DFT results

We ran r2SCAN on Ti6Pd5Au in Cmmm and found that its average Bader volume per Ti atom is 10.9 Å^3, its average Bader volume per Pd atom is 20.0 Å^3 and its average Bader volume per Au atom is 22.5 Å^3.
When La1 Pd2 Pt1 Si1 in I4mm, no. 107 is calculated with r2SCAN, the average Bader volume per La atom is 20.0 Å^3, the average Bader volume per Pd atom is 19.1 Å^3, the average Bader volume per Pt atom is 23.5 Å^3 and the average Bader volume per Si atom is 11.9 Å^3.
We ran r2SCAN+rVV10 on Cd4ZnSe5 in R3m and found that its energy separation between the two highest valence bands is 0.00 eV.
When La2UO6 in Immm is calculated with r2SCAN, the per-atom electron population of the occupied La(5d) states is 1.1, the normalized first moment of the occupied La 5d projected density of states about the VBM is -2.43 eV, the per-atom electron population of the occupied La(4f) states is 0.2, the normalized first moment of the occupied La 4f projected density of states about the VBM is -1.23 eV, the per-atom electron population of the occupied U(6d) states is 1.5 and the normalized first moment of the occupied U 6d projected density of states about the VBM is -3.21 eV.
When C1 Pt1 Ti3 in R-3c, no. 167 is calculated with r2SCAN, the unscreened Drude plasma frequency ħω_p is 2.67 eV, the minimum unscreened ħω_p over polarizations is 2.38 eV, the position of the lowest plasmon resonance is 11.34 eV, the solar energy absorption of an opaque layer is 49 %, the light transmittance τv of a 10 nm layer is 26 % and the spectral width of the indefinite-permittivity range is 0.00 eV.
When Ga2 S2 Se1 in Cc, no. 9 is calculated with r2SCAN, the C11 is 55.0 GPa, the C12 is 23.4 GPa, the C13 is 12.4 GPa, the C22 is 75.1 GPa, the C23 is 17.3 GPa and the C33 is 106 GPa.
When Br5 Ca1 Cs2 Li1 in Cmc21, no. 36 is calculated with r2SCAN+rVV10 shifted to the HSE06 gap, the RI at 589 nm (along a) is 1.73, the b-axis refractive index at 589 nm is 1.73 and the refractive index at 589 nm for light polarized along c is 1.71.
We ran r2SCAN+U on O18 Ti11 in P1, no. 1 and found that its energy above the convex hull is 37 meV per atom and its density ρ is 4.25 g/cc.